First-principles data

Nb2MoCo (space group P4/mmm), under uniaxial strain of +2.4% in the [001] direction
functional: DFT-r2SCAN
lowest optical phonon at the zone centre (negative if imaginary): 110.5 cm⁻¹

MgCdTe2 (space group P-4m2)
functional: DFT-PBEsol
lowest optical phonon at the zone centre (negative if imaginary): 42.58 cm⁻¹
mean lattice thermal conductivity at 300 K: 5.159 W/(m K)
lattice thermal conductivity across the c axis at 300 K: 5.287 W/(m K)
lattice thermal conductivity along the c axis at 300 K: 4.902 W/(m K)
mean lattice thermal conductivity at 300 K with a single isotope of each element: 5.258 W/(m K)

In3GaPSb3 (space group R3m), at a pressure of 0.5 GPa
functional: DFT-PBEsol
lowest optical phonon at the zone centre (negative if imaginary): 27.28 cm⁻¹

Ge2PtS6 (space group C2/m)
functional: r2SCAN+rVV10
lowest optical phonon at the zone centre (negative if imaginary): 94.89 cm⁻¹